First-principles data

Compound & Symmetry & Case & Functional & Remark & Result \\
\hline
RbCrI₃ (100) & No. 12 & 13.6 Å thick film & r2SCAN+rVV10 & - & largest single-site spin moment (m_max) 3.864 μ_B \\
BaIrSbO6 & P312 & - & r²SCAN & - & largest single-site spin moment (m_max) 0.979 μ_B \\
Rb₂SrCaAs₂ & No. 115 & Si_{As} defect, substituted fraction x = 1/8 & GGA-PBEsol & doubtful: differences from other cells or methods may come from unequal k-meshes, smearings or other settings & largest single-site spin moment (m_max) 0.443 μ_B \\
uranium oxyselenide (UOSe) & No. 129 & (100) facet, 7.6 Å thick film & PBEsol+SOC & - & largest single-site spin moment (m_max) 1.772 μ_B; maximum magnitude of the site-projected orbital moment 2.656 μ_B \\